Within LDA, a two-dimensional crystal of Zr2TiSe6 [C2/m, No. 12] (1-layer) is found to have an electron affinity of 5.56 eV.